Calculated properties

evGW0@r²SCAN gives a sheet of ordered MoS$_{0.5}$Se$_{0.5}$Te (space group C2/m) (1L) a theoretical electronic band gap of 2.3 eV.
DFT (PBEsol) gives a (110) slab of TiTa$_{4}$Mn$_{5}$ (space group P4/mmm) (4.3 Å thick) a theoretical electronic band gap of 0.0 eV.